First-principles data

Task: estimate the binary-encounter-Bethe (BEB) theory on Hartree-Fock orbitals with an ωB97M-V threshold result for gaseous BiPh (name: phenylbismuth) (remark: not checked against measurements).
Answer: total electron impact ionisation cross-section at 50 eV 16.9 Å², total electron impact ionisation cross-section at 70 eV 17.3 Å², total electron impact ionisation cross-section at 100 eV 16.4 Å², total electron impact ionisation cross-section at 200 eV 12.6 Å², total electron impact ionisation cross-section at 500 eV 7.20 Å² and total electron impact ionisation cross-section at 1000 eV 4.32 Å²